DFT results

formula	system	method	remark	per-cell infrared absorption intensity for light polarized normal to the surface [km/mol]
hydroxylated (101) face of α-cristobalite SiO₂ with 4.9 OH nm⁻² present as single silanols	band of the bend of OH bonded to Hf and Si (mixed with the Si-O stretch of OH bonded to Si; one mode per cell) at the reacting site before the step O-Hf(OMe)3* → O-HfH(OMe)2* + H2C=O (earlier: Hf(OMe)4 monomer binds at O-H and loses OMe as MeOH), 1.6 nm² per periodic cell	rev-vdW-DF2	not checked against measurements	62